- Zn6S4SeTe (Cm), neutral S vacancy (site 2 of 4), 36-atom cell: LDA computed largest spacing between adjacent energy levels near the Fermi level 1.220 eV, computed energy of the lowest unoccupied state relative to the highest occupied state 1.220 eV
- tetragonal Zn3S2Se (P-4m2), nitrogen-for-sulfur substitution (N_S) (site 2 of 2), 1 in 16: r²SCAN computed largest spacing between adjacent energy levels near the Fermi level 2.245 eV, computed energy of the lowest unoccupied state relative to the highest occupied state 0.000 eV
- BeTe (F-43m): r2SCAN50 computed largest spacing between adjacent energy levels near the Fermi level 4.975 eV, computed energy of the lowest unoccupied state relative to the highest occupied state 4.975 eV; vs experiment: band gap = 2.8 eV (zinc blende, 300 K, indirect, optical reflection)
- SbSeCl (P21/m), neutral Se vacancy, 24-atom cell: DD-r2SCANH computed largest spacing between adjacent energy levels near the Fermi level 1.994 eV, computed energy of the lowest unoccupied state relative to the highest occupied state 1.994 eV
- triclinic Ga2MnS2Se2 (P1), indium-for-gallium substitution (In_Ga) (site 2 of 2), 1 in 10: HSE computed largest spacing between adjacent energy levels near the Fermi level 2.715 eV, computed energy of the lowest unoccupied state relative to the highest occupied state 2.715 eV, M_tot per cell 25 Bohr magnetons, largest on-site spin moment 4.499 Bohr magnetons
- Ca3BPO3 (P63/mmc), Se substituting for P, 1 in 6: r2SCAN+rVV10 (remark: doubtful: the moment doesn't fit the electron count, so bands are partly filled on this k-mesh) computed largest spacing between adjacent energy levels near the Fermi level 2.683 eV, computed energy of the lowest unoccupied state relative to the highest occupied state 0.000 eV
- trigonal CuLaMgP2 (P3m1): revPBE0 computed largest spacing between adjacent energy levels near the Fermi level 1.748 eV, computed energy of the lowest unoccupied state relative to the highest occupied state 1.748 eV
- monoclinic Al4Ga4N7P (Cm): HSE computed largest spacing between adjacent energy levels near the Fermi level 0.889 eV, computed energy of the lowest unoccupied state relative to the highest occupied state 0.889 eV
- tetragonal ZnPtC4N4 (P4_2/mcm): DD-RSH-CAM computed largest spacing between adjacent energy levels near the Fermi level 7.849 eV, computed energy of the lowest unoccupied state relative to the highest occupied state 7.849 eV
- triclinic VIn2ZnO6 (P1): HISS (remark: doubtful) computed largest spacing between adjacent energy levels near the Fermi level 4.061 eV
- orthorhombic perovskite scandium aluminate: TM computed largest spacing between adjacent energy levels near the Fermi level 4.830 eV, computed energy of the lowest unoccupied state relative to the highest occupied state 4.830 eV
- monoclinic AlGa5NP5 (Pm): HSE computed largest spacing between adjacent energy levels near the Fermi level 1.051 eV, computed energy of the lowest unoccupied state relative to the highest occupied state 1.051 eV